DFT results

Compound & Space group & Case & Functional & Calculated band gap [eV] \\
\hline
Mn2CoInN & P4/mmm & +2% biaxial strain in the (001) plane & WC & 0.00 \\
Li2HgSnS2Te2 & C2 & +5.4% shear strain between [010] and [001] & HSE06 & 1.86 \\
Nb2Pt2S6TeSe & Cm & - & HSE06 & 0.00 \\
copper cobalt tin selenide CuCoSnSe$_4$ & Imma & +3% biaxial strain in the (001) plane, other dimensions held & HSE06 & 0.76 \\